{"compound": "the aqueous cleavage of the Ge-Si bond of Ge(OH)2F-SiH3 (a cluster model of SiGe) by F⁻", "system": "3 further explicit waters, etchant at 1 mol/L, associative path", "method": "ωB97M-V/C-PCM//B3LYP-D4", "remark": "this method missed its lab check", "free energy of the Ge–F bond-forming transition state TS1 relative to the isolated reactants at 25 °C [kJ/mol]": 1.9}
{"compound": "Zn-O bond cleavage in Zn(OH)(H2O)2-OIn(OH)2(H2O) (a cluster model for In, Ga, Zn or Sn oxides such as IGZO or ITO) by HF2⁻ in aqueous solution", "system": "microsolvated by 3 extra waters, 1 mol/L etchant, metal binds the entering ligand first", "method": "PBE0-D3(BJ)/SMD//B3LYP-D4", "remark": "this method missed its lab check; includes the metal's uptake of water; the metal may hold too few waters; forms with a further bridge, which can be much lower, were left out", "free energy of the Zn–F bond-forming transition state TS1 relative to the isolated reactants at 25 °C [kJ/mol]": 4.8, "free energy at 25 °C of the intermediate with the bond unbroken and a new non-aqua ligand on the metal centre, relative to the isolated reactants [kJ/mol]": -34.4, "relative free energy of TS2 at 25 °C (Zn-O cleavage, separated reactants taken as zero) [kJ/mol]": 1.2, "relative free energy of the product complex (PC) at 25 °C, with the sum of the isolated reactants set to zero [kJ/mol]": -26.0}
{"compound": "the aqueous cleavage of the Ge-Ge bond of GeH2(GeH3)-GeH3 (a cluster model of germanium) by OH⁻", "system": "1 further explicit water, etchant at 1 mol/L, direct path with no adduct", "method": "ωB97M-V/SMD//B3LYP-D4", "remark": "this method missed its lab check; no saddle was found, so a constrained structure stands in for it; with so few waters the separated reactants lie too high, so the etchant seems too reactive", "ΔG(TS1) vs. separated reactants (Ge-O forms, Ge-Ge breaks, 25 °C) [kJ/mol]": 60.8}
{"compound": "aqueous-phase reaction of H3PO4, aided by H3O⁺, with the silicon nitride model compound Si(NH2)2(OH)-NH2 to break the Si–N bond", "system": "with 3 extra water molecules treated explicitly, 1 mol L⁻¹ preassembled etchant, via an associative pathway", "method": "PBE0-D3(BJ)/SMD//B3LYP-D4", "remark": "this method missed its lab check; no saddle was found, so a constrained structure stands in for it", "free energy of the Si–O bond-forming transition state TS1 relative to the isolated reactants at 25 °C [kJ/mol]": -28.3}
{"compound": "aqueous cleavage of the Si-Si bond of SiF3-SiH2PH2 (a cluster model of phosphorus-doped silicon) by F⁻", "system": "1 M etchant, 3 more waters treated explicitly, associative channel", "method": "ωB97M-V/SMD//B3LYP-D4", "remark": "this method missed its lab check; no saddle was found, so a constrained structure stands in for it", "free energy of the Si–F bond-forming transition state TS1 relative to the isolated reactants at 25 °C [kJ/mol]": 26.9}
{"compound": "SiF3–OSiH3 + H2O (aqueous Si–O cleavage, SiO2 cluster model)", "system": "cluster-continuum, 1 added explicit waters, pure H2O, addition–elimination via an adduct", "method": "ωB97M-V/C-PCM//B3LYP-D4", "remark": "this method missed its lab check; no saddle was found, so a constrained structure stands in for it", "free energy of the Si–O bond-forming transition state TS1 relative to the isolated reactants at 25 °C [kJ/mol]": 22.3}
{"compound": "the aqueous cleavage of the Ti-N bond of Ti(OH)3-NH2 (a cluster model of the oxidised surface of a nitride of Ti) by H2O2 (keeping its O-O bond)", "system": "3 further explicit waters, etchant at 1 mol/L, a path on which the metal first binds the new group", "method": "r2SCAN-D4/SMD//B3LYP-D4", "remark": "this method missed its lab check; no saddle was found, so a constrained structure stands in for it; includes the metal's uptake of water; the metal may hold too few waters", "free energy of the Ti–O bond-forming transition state TS1 relative to the isolated reactants at 25 °C [kJ/mol]": -7.1}
{"compound": "reaction of water with Ge(OH)3-OSiH3 (SiGe oxide cluster model) that breaks the Ge–O bond in aqueous solution", "system": "in neat water with 2 additional explicit waters, associative route", "method": "ωB97M-V/SMD//B3LYP-D4", "remark": "this method missed its lab check; in ωB97M-V/SMD it lies below a neighboring minimum, so is no barrier from that side", "free energy of the Ge–O bond-forming transition state TS1 relative to the isolated reactants at 25 °C [kJ/mol]": 26.1, "G(TS2, 2 H transfers) − G(separated reactants) at 25 °C [kJ/mol]": 59.3, "ΔG(TS4) vs. separated reactants (Ge–O cleavage, 25 °C) [kJ/mol]": 43.9}
{"compound": "the aqueous oxidation of the Ge-Si bond of Ge(OH)F2-SiH3 (a cluster model of SiGe) by H2O2", "system": "3 further explicit waters, etchant at 1 mol/L, multistep oxidation", "method": "r2SCAN-D4/SMD//B3LYP-D4", "remark": "this method missed its lab check; no saddle was found, so a constrained structure stands in for it", "Gibbs energy of the first transition state relative to the separated reactants (Si-O forms, Ge-Si breaks and H transfer, 25 °C) [kJ/mol]": 34.4}
{"compound": "aqueous Si–H oxidation of SiF3-H with ClO⁻ as the oxidizing agent", "system": "3 additional explicit water molecules, 1 M etchant, stepwise oxidation", "method": "ωB97M-V/C-PCM//B3LYP-D4", "remark": "this method missed its lab check; no saddle was found, so a constrained structure stands in for it", "free energy of the Si–O bond-forming transition state TS1 relative to the isolated reactants at 25 °C [kJ/mol]": 32.3}
{"compound": "aqueous GeF3-OSiH3 + HF reaction (Ge–O cleavage, SiGe oxide cluster model)", "system": "1 M etchant, 3 more waters treated explicitly, associative channel", "method": "LC-ωPBE-D3(BJ)/SMD//B3LYP-D4", "remark": "this method missed its lab check; no saddle was found, so a constrained structure stands in for it", "free energy of TS1 with respect to the isolated reactants at 25 °C (Ge–F formation with 2 H transfers) [kJ/mol]": 31.7}
{"compound": "breaking of the Si-C bond in a cluster model of SiC or SiCO, Si(OH)3-CH2SiH3, by H2O in the aqueous phase", "system": "in neat water with 6 additional explicit waters, associative route", "method": "LC-ωPBE-D3(BJ)/SMD//B3LYP-D4", "remark": "this method missed its lab check; in ωB97M-V/SMD it lies below a neighboring minimum, so is no barrier from that side", "free energy of the Si–O bond-forming transition state TS1 relative to the isolated reactants at 25 °C [kJ/mol]": 67.5}
{"compound": "the aqueous cleavage of the Si-Si bond of SiH(SiH3)F-SiH3 (a cluster model of silicon) by NH2O⁻", "system": "3 further explicit waters, etchant at 1 mol/L, associative path", "method": "ωB97M-V/C-PCM//B3LYP-D4", "remark": "this method missed its lab check; no saddle was found, so a constrained structure stands in for it", "free energy of the Si–O bond-forming transition state TS1 relative to the isolated reactants at 25 °C [kJ/mol]": 33.4, "Gibbs free energy ΔG at 25 °C of the second transition state, in which the Si–Si bond breaks, referenced to infinitely separated reactants [kJ/mol]": -5.0}
{"compound": "breaking of the silicon–silicon bond in SiF3-SiF3 (a molecular model of silicon) by the HF2⁻ ion in water", "system": "1 M etchant, 3 more waters treated explicitly, associative channel", "method": "LC-ωPBE-D3(BJ)/SMD//B3LYP-D4", "remark": "this method missed its lab check; no saddle was found, so a constrained structure stands in for it", "free energy of the Si–F bond-forming transition state TS1 relative to the isolated reactants at 25 °C [kJ/mol]": -9.2}
{"compound": "Si-O bond breaking by HF2⁻(aq) in SiO2 modeled as a SiF3-OSiH3 cluster", "system": "with 1 more explicit water and 1 M etchant, adduct-forming associative path", "method": "DLPNO-CCSD(T)/CBS//B3LYP-D4 plus ωB97M-V/SMD solvation", "remark": "this method missed its lab check; no saddle was found, so a constrained structure stands in for it; with so few waters the separated reactants lie too high, so the etchant seems too reactive", "ΔG_TS1 referenced to the separate reactants (Si–F bond making and H transfer, T = 25 °C) [kJ/mol]": 30.6}
{"compound": "aqueous cleavage of the Si-N bond of SiCl(OH)2-NHSiH3 (a cluster model of nitride with leftover Cl) by HF with H3PO4", "system": "with 3 extra water molecules treated explicitly, 1 mol L⁻¹ preassembled etchant, via an associative pathway", "method": "PBE0-D3(BJ)/SMD//B3LYP-D4", "remark": "this method missed its lab check; in ωB97M-V/SMD it lies below a neighboring minimum, so is no barrier from that side", "ΔG_TS1 referenced to the separate reactants (Si–O bond making and H transfer, T = 25 °C) [kJ/mol]": 41.2, "ΔG of TS2 vs. separated reactants (H transfer, 25 °C) [kJ/mol]": 39.2}